Computed values

compound & symmetry & system & functional & remark & result \\
\hline
gaseous HfCpCl3⁺ & - & doublet, cation of: trichloro(cyclopentadienyl)hafnium & ωB97X-D3(BJ) & - & Hirshfeld charge of the hafnium atom 0.63 e; charge on the Cp moiety from Hirshfeld population analysis 0.67 e; least positive Hirshfeld charge at a single Cl center -0.11 e; highest q$_{Hirshfeld}$ among the Cl atoms -0.08 e; integrated spin density on the Hf atom (Hirshfeld partitioning) 0.06; Hirshfeld spin on Cp 0.83 \\
amorphous InGaZnO4 (cooled at 3 K/ps) & - & O atom (bonded to 1 In and 3 Zn; 3.90 Å from the defect) at an O vacancy holding one H (charge +1; as H on metal; the missing O was bonded to 3 In and 1 Zn; nearest metals In at 2.1 Å, In at 2.1 Å, In at 2.5 Å, Zn at 2.7 Å and Ga at 3.1 Å) & DFT-r2SCAN & such values missed their lab check; a learned potential made the glass & ¹⁷O NMR quadrupolar coupling parameter C_Q -1.90 MHz; η$_Q$ 0.39 \\
amorphous mixed oxide of indium, gallium and zinc in the atomic proportions 4:1:1 & - & O atom (bonded to 3 In and 1 Zn; 2.57 Å from the defect) at an O vacancy holding one H (charge +1; as H on metal; the missing O was bonded to 3 In and 1 Zn; nearest metals Zn at 1.9 Å, In at 2.1 Å, In at 2.2 Å, In at 2.4 Å and In at 3.6 Å) & DFT-r2SCAN & not checked against measurements; a learned potential made the glass; without the cell's charged background, about 0.2 eV higher per unit of positive charge; with the core hole its sign may differ & initial-state ΔBE(O 1s) vs. the O mean in the defect-free film 0.19 eV; initial-state O 1s core-level shift (CLS) from the same atom's binding energy in the pristine structure 0.35 eV \\
free-standing ZrO$_2$ slab (parent phase: polar orthorhombic Pca21, orientation: (001), cation layers: 6) & - & polar direction [001], H$_2$O taken up on top and bottom (4 each per 27 Å² cell), faces identified by the polarization of the freshly cut slab & r²SCAN+rVV10 & not checked against measurements; the film left that phase as it relaxed, and what it became depends on the search; some molecules are loosely bound and turn easily; sensitive to the arrangement of H & vacuum level difference between the polar faces (positive minus negative) -1.51 eV \\
GaAs & F-43m & ordered alloy with P on 1 of 4 As sites, neutral Ga4As3P cell of symmetry P-43m, in shear on (111) along [11-2], other stresses relaxed & DFT-r2SCAN & - & true stress in shear at 1.4% strain 0.58 GPa; true stress in shear at 3.5% strain 1.38 GPa; true stress in shear at 7% strain 2.61 GPa; true stress in shear at 10.5% strain 3.63 GPa; true stress in shear at 14% strain 4.51 GPa; true stress in shear at 17.5% strain 5.21 GPa \\
gas-phase dissociation ScEtCl2 → ScCl2 + C2H5 & - & - & r²SCAN-D4//ωB97X-D3(BJ) & not checked against measurements & bond dissociation energy at 0 K 2.82 eV \\
P21/c-phase ZrO$_2$ doped with molybdenum (12.5% of cation sites), charge-balanced by cation vacancies (6.25% of cation sites) & - & zero external stress, random alloy modelled by one Zr$_{26}$Mo$_4$O$_{64}$ SQS & r²SCAN+rVV10 & not checked against measurements & ΔE vs. Pca2_1 -35.5 meV per formula unit \\
isolated neutral P–Lu atom pair & - & head-on impact, CM-frame energies, lowest electronic state obtained & scalar-relativistic Hartree-Fock & not checked against measurements & minimum internuclear distance at a collision energy of 1 eV 1.965 Å; minimum internuclear distance at a collision energy of 3 eV 1.843 Å; minimum internuclear distance at a collision energy of 10 eV 1.610 Å; minimum internuclear distance at a collision energy of 30 eV 1.337 Å; minimum internuclear distance at a collision energy of 100 eV 1.050 Å; minimum internuclear distance at a collision energy of 300 eV 0.801 Å \\
Ca-Nb co-doped m-Hf$_{0.5}$Zr$_{0.5}$O$_2$ (P21/c), 6.25 cat% Ca and 12.5 cat% Nb & - & zero external stress, random alloy modelled by one Hf$_{13}$Zr$_{13}$Nb$_4$Ca$_2$O$_{64}$ SQS & r²SCAN+rVV10 & - & effective coordination number of niobium 6.2; average bond distance of Nb to its bonded neighbors 2.029 Å; effective coordination number of hafnium 6.7; average bond distance of Hf to its bonded neighbors 2.126 Å; effective coordination number of zirconium 6.7; average bond distance of Zr to its bonded neighbors 2.138 Å \\
gas-phase reaction Ir(Me-amd)(CO)2 → Ir(Me-amd)(CO) + CO & - & Me-amd: N,N'-dimethylacetamidinate & a collision-limit estimate on ωB97M(2)//PBE0-D3(BJ) with Lindemann falloff & not checked against measurements & log k upper limit (base 10, k in s⁻¹) at 300 °C and 100 Pa N$_2$ -7.4 \\
EtSH adsorbed on GaN(0001), with NH2 on three in four of the top Ga atoms and NH3 on the rest & - & non-dissociative adsorption, θ = 0.95 nm⁻² & RPBE-D3//r²SCAN+rVV10 & not checked against measurements; the slab has an unscreened polarization field & adsorption energy, defined as E(adsorbate/surface) − E(surface) − E(free adsorbate) -0.40 eV \\
gaseous InMeI & - & name: iodo(methyl)indium & ωB97M-V//ωB97X-D3(BJ) & not checked against measurements & IE_v 7.58 eV; adiabatic ionization energy 6.66 eV; EA_adiab 2.25 eV \\
wz-AlN:Ca,Si with 25% Ca and 25% Si as percentages of all cation sites & - & σ = 0, Al$_{24}$Ca$_{12}$Si$_{12}$N$_{48}$ SQS (one configuration), homogeneous P reversal, wurtzite → h-BN-like → inverted wurtzite & DFT-r2SCAN & not checked against measurements & ΔE$_{sw}$ (switching barrier) 327.0 meV per formula unit; reaction energy of polarization switching, E$_{final}$ − E$_{initial}$, without dopant rearrangement 11.9 meV per formula unit; half the switched polarization along c 119.9 μC cm⁻² \\
α-quartz silicon(IV) oxide & - & Cu$_{\mathrm{i}}$, charge +2, spin 1/2, about C1 symmetry, nucleus: O with 2 Si at 1.63 to 1.66 Å, 2.44 Å from the atom with the most spin & DD-PBE0 on HSE06 geometries & - & isotropic ¹⁷O hyperfine constant A$_{iso}$ -7.75 MHz; electron–nuclear dipolar coupling constant T for ¹⁷O (A∥ = A$_{iso}$ + 2T) -1.99 MHz; quadrupolar coupling constant χ of oxygen-17 -4.89 MHz; local spin population from Voronoi analysis 0.007 electrons \\
the gas-phase reaction Al(CH3CH(CH2)CH3)2F → Al(CH3CH(CH2)CH3)(CH3CHCH2)F + CH3 & - & - & ωB97M(2)//PBE0-D3(BJ) & not checked against measurements & ΔH$_{rxn}$ at 298 K 335.8 kJ mol⁻¹ \\
chlorine transfer from adsorbed SiBrCl to the Si-terminated TiSi(210) surface (b < c < a setting) to form adsorbed SiBr & - & - & harmonic transition-state theory on r²SCAN+rVV10//rev-vdW-DF2 & the same calculation in rev-vdW-DF2 missed its lab check on barriers & log10 of the forward rate constant in s⁻¹ at 200 °C 10.3; log10 of the forward rate constant in s⁻¹ at 300 °C 10.8; log10 of the forward rate constant in s⁻¹ at 400 °C 11.1; log10 of the site-normalized backward rate constant in s⁻¹ at unit coverages, 300 °C 10.9 \\
loss of F⁺ from gas-phase SnFI⁺ leaving neutral SnI & - & - & ωB97M-V//ωB97X-D3(BJ) & not checked against measurements & E$_{diss}$ at 0 K 13.27 eV \\
amorphous WO3 with 4.1 OH per nm² (a model of tungsten's native oxide) & - & reaction MoO2Cl2 → MoO2Cl* + Cl*, 1.46 nm² cell, gas at 10 Pa & transition-state theory on HSE06-D3(BJ)//r²SCAN+rVV10 & r2SCAN+rVV10 missed its lab check on sticking probabilities; one patch of a glass that a learned potential made; the product can fall back, so it assumes a further step that takes 1 s; the saddle may be that of another motion; with estimated vibrations & common logarithm of the net per-site reaction rate in s⁻¹ at 150 °C, competition from other reactions ignored -7.1; common logarithm of the net per-site reaction rate in s⁻¹ at 250 °C, competition from other reactions ignored -8.4; common logarithm of the net per-site reaction rate in s⁻¹ at 350 °C, competition from other reactions ignored -9.3; common logarithm of the net per-site reaction rate in s⁻¹ at 450 °C, competition from other reactions ignored -9.9 \\
fivefold-coordinated site on the α-AlF$_3$ (01$\bar{1}$2) surface & - & reaction Al* + 3 F* + 2 SiBr4(g) → Al vacancy + AlFBr2(g) + 2 SiFBr3(g) at a top Al atom (originally bonded to 5 F), 1.92 nm² slab cell & r²SCAN+rVV10 & this method missed its lab check on which materials etch & overall reaction energy per removed atom 5.04 eV \\
a-Al$_2$O$_3$ with F at an areal density of 7.2 × 10¹⁴ cm⁻² & - & etch step HBr(g) → Br (on 1 Al) + H (on 1 O) (HBr splitting its H-Br bond, starting over Al and O), A$_{cell}$ = 1.11 nm² & transition-state theory on RPBE//r²SCAN+rVV10 & not checked against measurements; a lower path may exist; a surface atom is also pulled from its site; one patch of a glass that a learned potential made; the surface is metastable, as it has a lower form & log₁₀[r(1 Torr, 600 °C)/s⁻¹] for reaction from the gas phase (r per free site) 1.6; log base 10 of the per-second reaction rate constant of the adsorbed species at 25 °C 5.9; log base 10 of the per-second reaction rate constant of the adsorbed species at 250 °C 9.0 \\
complex of B-for-Ga and Sc-for-Ga substitutions at a (10$\bar{1}$0)-plane 180° domain wall in the wurtzite phase of GaN & - & zigzag IDB*, q = 0, defect sites (0.333, 0.667, 0) and (-0.667, -0.333, 0) in the nonpolar parent cell, 1 defect per 99 Å² & r²SCAN+rVV10 & - & shortest B bond length at the most stable site at the domain wall 1.60 Å; B Bader charge at the energetically favored wall site 2.21 e; shortest Sc bond length at the most stable site at the domain wall 2.02 Å; Sc Bader charge at the energetically favored wall site 1.90 e; shortest bond length of B in the energetically favored domain 1.61 Å; Bader charge of B in its preferred domain 2.19 e \\
the gas-phase dissociative ionization e⁻ + IrMe(CO)3 → Ir(CO)3⁺ + CH3 + 2 e⁻ & - & - & ωB97M-V//ωB97X-D3(BJ) & not checked against measurements & thermochemical onset at 0 K 10.40 eV \\
one Au atom on free-standing monolayer 1H-WSe2 with one W vacancy & - & where it lands from above & r²SCAN+rVV10 & - & electrons lost by Au according to Bader charge analysis -0.03 e; Hirshfeld magnetic moment of Au 0.02 Bohr magnetons; total magnetization 1 Bohr magnetons; nearest-neighbor Au–Se distance 2.50 Å; nearest-neighbor Au–W distance 2.98 Å \\
the gas-phase reaction Al(CH3O)(CH3)2 → Al(CH3O) + C2H6 & - & - & ωB97M(2)//PBE0-D3(BJ) & not checked against measurements & ΔH$_{rxn}$ at 298 K 99.3 kJ mol⁻¹ \\
anatase TiO2 & I41/amd & interstitial H, charge +1, atom: O with 1 H at 0.98 Å and 3 Ti at 2.09 to 2.18 Å, 1.0 Å from the defect & DFT-r2SCAN & - & ground-state Bader charge of O -1.32 e; change in O Bader charge relative to the perfect crystal -0.16 e \\
carbon & Fd$\bar{3}$m, No. 227 & Ga$_{\mathrm{C}}$, overall spin moment 2 μB when the defect charge is +1, 1 μB when it is 0 & DD-r²SCAN & from an extrapolated curve; such barriers missed their lab check, and real ones can be far lower & classical hole capture barrier at charge 0 from the configuration coordinate diagram 0.00 eV \\
monoclinic hafnium(IV) oxide & - & V$_{\mathrm{O}}$-Ti$_{\mathrm{Hf}}$ complex, charge -2, spin 1, on the O site with 4 Hf at a mean 2.20 Å, about C1 symmetry, nucleus: Hf with 6 O at 2.03 to 2.26 Å, 3.41 Å from the atom with the most spin & PBEsol on HSE06 geometries & - & local spin population from Voronoi analysis 0.048 electrons \\
single Cr atom on free-standing graphene with a three-atom vacancy & - & - & r²SCAN+rVV10 & this method missed its lab check & −ΔE$_{ads}$ at the most stable site, relative to the free atom 5.80 eV; energy relative to bulk Cr at its deepest site -2.05 eV; relative energy of the deepest site (zero: adatom on pristine sheet) -5.39 eV \\
O-site Cl in amorphous In-Ga mixed oxide ([In]:[Ga] = 1:2) & - & at an O site originally bonded to Ga at 1.79 Å, Ga at 1.83 Å, Fermi level at the conduction band minimum, against ½Cl2 and ½O2 & DD-PBE0 & a learned potential made the glass; not checked against measurements; one site in one model & E$_{form}$, charge state +1 3.13 eV; E$_{form}$, charge state -1 2.59 eV \\
bare Ru(0001) & - & reaction HfCp(NMe2)3 → C11H22HfN3* + H* (by C-H scission; HfCp(NMe2)3 = (cyclopentadienyl)tris(dimethylamido)hafnium) at a full inhibitor layer of methanesulfonic acid (bound by MeSO3H → CH3SO3* + ½ H2; 5.7 per nm²), less one molecule per cell,, 1.57 nm² cell & optB88-vdW//r²SCAN+rVV10 & not checked against measurements; a product has no bond to the surface, and might desorb; the inhibitors move aside, over an unknown barrier & ΔE$_{rxn}$ (separated reactants → adsorbed products) -1.28 eV \\
wurtzite Al$_{0.67}$Sc$_{0.33}$N with 4.17% Mg on the cation sublattice and 4.17% O on the anion sublattice & - & zero external stress, random alloy modelled by one Al$_{30}$Sc$_{16}$Mg$_2$N$_{46}$O$_2$ SQS & r²SCAN+rVV10 & - & mean basal-plane Born effective charge of Al (⊥ c) 2.63 e; mean Z*$_{zz}$ of Al (z ∥ c) 2.75 e; mean basal-plane Born effective charge of Sc (⊥ c) 3.01 e; mean Z*$_{zz}$ of Sc (z ∥ c) 3.29 e; mean basal-plane Born effective charge of Mg (⊥ c) 1.90 e; mean Z*$_{zz}$ of Mg (z ∥ c) 2.12 e \\
SiH$_3$Br(ads) → SiH$_2$Br(ads) + H(ads) on Si-terminated C54-phase TiSi$_2$(111) & - & - & rev-vdW-DF2 & the saddle is mainly another motion than the bond's breaking & Si-H separation at the saddle point for the dissociating bond 1.71 Å; absolute value of the transition-state imaginary frequency, frozen slab 37 1/cm; Bader charge on the adsorbate in the transition state (net) -0.47 e; ΔE$_{ZPE}$‡ for the forward reaction -0.05 eV \\